Hf3Ti2TaN6 (hafnium titanium tantalum nitride) (C2/m)
functional: PET-MAD-S 1.6 (machine-learned potential)
E_form: -1.79 eV/atom

HfCrAs (P-62m)
functional: GGA-PBEsol
E_form: -0.64 eV/atom

IrRhCo2 (I-4m2)
functional: r²SCAN
E_form: 0.05 eV/atom

CdMg3Zn2O6 (cadmium magnesium zinc oxide) (Cm)
functional: r²SCAN
E_form: -2.20 eV/atom

intermetallic Ta2Mo5 (I4/mmm)
functional: PET-MAD-S 1.6 (machine-learned potential)
E_form: -0.13 eV/atom

cesium bromodichloride (P6_3/mmc)
functional: r²SCAN
E_form: -1.25 eV/atom

intermetallic LuY2Co9 (R-3m)
functional: r²SCAN
E_form: -0.14 eV/atom

La4Ag2O (lanthanum silver oxide) (I4/mmm)
functional: r²SCAN
E_form: -0.99 eV/atom